Computed values

LDA predicts that ordered Hf$_{2}$Zr$_{0.5}$Ti$_{0.5}$Sn in I4/mmm, #139 (remark: doubtful: it includes the strain energy of another functional's geometry) has a mixing enthalpy with respect to I4/mmm Zr$_{5}$TiSn$_{2}$ and I4/mmm Hf$_{5}$TiSn$_{2}$ of 5.105 meV atom⁻¹.